Computed values

Ta2NbC3 (Immm), Mn substituting for Ta, 10% Mn by PBE -> a-axis lattice constant 3.157 Å, lattice parameter b 4.467 Å, unit cell dimension c 9.474 Å, mean distance between the dopant and its 6 nearest neighbours 2.191 Å, relative change in volume per atom -0.944 %